LAK ΔSCF on r2SCAN geometries run on underdense amorphous InGaZnO4 of density 5.24 g/cm³, metal with a share of the trapped electrons at an O vacancy holding one H (charge -1; with two electrons trapped on metals) (remark: not checked against measurements; a learned potential made the glass; without the cell's charged background, about 0.2 eV higher per unit of positive charge; some sites may ionize in a larger cell; some sites include a lasting rearrangement of the glass; most sites are probably less stable than at charge +1) finished: site-averaged In 3d CLS (23 In sites, site BE minus mean In BE in the defect-free film) = -0.44 eV, In 3d BE shift vs. the defect-free film's In mean (lowest of 23 In sites) = -1.23 eV, In 3d core-level binding energy shift relative to the In average in the defect-free film (maximum over 23 sites where the atom is In) = 0.33 eV, ΔEB(In 3d) relative to the In average in the defect-free film (mean of the 12 sites coordinated to 3 O) = -0.37 eV, ΔEB(In 3d) relative to the In average in the defect-free film (mean of the 9 sites coordinated to 4 O) = -0.61 eV